Computed values

Y2CuGe4O12 (P-1)
functional: HSE
remark: the magnetic order is undecided
magnetic moment per atom: 0.05 Bohr magnetons per atom